Computed values

crystal & symmetry & system & method & result \\
\hline
ZrTiHf2C2N2 & P4/mmm & neutral Ti vacancy, 32-atom cell, from the pure elements & PBEsol & defect formation energy 4.74 eV \\
cubic ordered CdTe0.25Se0.75 & P-43m, #215 & - & PBE & volume 31.5 Å³ per atom \\